DFT results

formula	space group	case	functional	average volume per atom [A^3/atom]
ScAl₃Ga₂N₆	P3m1	-	HSE06 hybrid DFT	11
InGaBAs₃	Cm	-	r2SCAN meta-GGA	21
Pt3Au6ZnHg2	Cmm2	-1% biaxial strain in the (100) plane	GGA-PBEsol	17
ordered Sb₂Se₂Te₀.₅S₀.₅	P2/m	(001) plane strained biaxially by -0.5%	rVV10	28
Ca₃SnS₄	P4/mmm	pressure: 6 GPa	r2SCAN meta-GGA	22
TaPdCu	P6̄m2	-	GGA-PBEsol	14
Ti5MoCo4	P4/mmm	-1.5% biaxial strain in the (110) plane	HSE06 hybrid DFT	13
Mg₃Rh₂Cu	Cmmm	-	HSE06 hybrid DFT	15